DFT results

[r2SCAN+rVV10] bare monoclinic ZrO2(-111), surface Zr atom (bonded to 6 O, and to N of the adsorbate; 1.4 Å below the adsorbate-free surface's top heavy atom; one of 2 alike) beside intact adsorbed benzotriazole, coverage 0.75 per nm²: min. Zr-O bond distance = 2.05 Å, longest Zr–O bond length = 2.21 Å, Zr(surface)-N(adsorbate) bond distance = 2.48 Å